Simulation summary

We ran r²SCAN on a 2D form of GeBi2Te4 and found that its hole mass (harmonic mean over directions) is 0.487 m_e. We ran PBE on MoW3S8 (P-6m2, hexagonal) (+2.4% isotropic strain within the (0001) plane) and found that its hole mass (harmonic mean over directions) is 0.585 m_e. When lanthanum lutetium oxide (LaLuO3) (P3m1, trigonal) (in the unit cell of LaScO3) is calculated with PBE (remark: doubtful), the hole mass (harmonic mean over directions) is 1.149 m_e. We ran PBEsol on Ge2SnSiO8 (Pm) (-1% biaxial strain in the (001) plane) and found that its hole mass (harmonic mean over directions) is 1.451 m_e, its energy relative to the unstrained cell is 2.269 meV/atom and its mean in-plane stress, positive in tension is -3.537 GPa. We ran PBE on RbCaBr2I (Pmma) (remark: doubtful) and found that its hole mass (harmonic mean over directions) is 1.078 m_e. We ran vdW-DF-C09 on MnSbS3 (R-3, rhombohedral) (remark: doubtful: the gap is so narrow that the bands may be inverted) and found that its hole mass (harmonic mean over directions) is 0.975 m_e. We ran LDA on CsO3Cl (Pmn21, orthorhombic) (+3% isotropic strain within the (100) plane) (remark: doubtful) and found that its hole mass (harmonic mean over directions) is 2.696 m_e. We ran PBEsol on Zr2PbBaO6 (Pmm2, orthorhombic) (biaxially strained by +3% in the (100) plane, cell otherwise fixed) (remark: doubtful) and found that its hole mass (harmonic mean over directions) is 1.626 m_e. When Ga2AlPAs2 (Pm) is calculated with r2SCAN+rVV10, the hole mass (harmonic mean over directions) is 0.207 m_e. We ran PBE+U on silver indium tungsten oxide (AgInW2O8) (P2, monoclinic) (remark: doubtful) and found that its hole mass (harmonic mean over directions) is 2.460 m_e. When InSc2YN4 (P2/m, monoclinic) is calculated with PBE, the hole mass (harmonic mean over directions) is 0.424 m_e. We ran r²SCAN on TiAl2SrO6 (R32, rhombohedral) and found that its hole mass (harmonic mean over directions) is 1.353 m_e. We ran MS2 on InSc2N3 (P-3m1, trigonal) and found that its hole mass (harmonic mean over directions) is 0.415 m_e. When Pt2Sn2S7Se (P3m1, trigonal) (-0.75% isotropic strain within the (0001) plane) is calculated with LDA, the hole mass (harmonic mean over directions) is 1.377 m_e. When lead zirconate titanate 50/50 (Pb2ZrTiO6) (Fm-3m, cubic) is calculated with PBE, the hole mass (harmonic mean over directions) is 0.470 m_e. When Al2PAs (P3m1) (on the lattice of Ga2PAs) is calculated with r2SCAN+D3(BJ), the hole mass (harmonic mean over directions) is 0.364 m_e.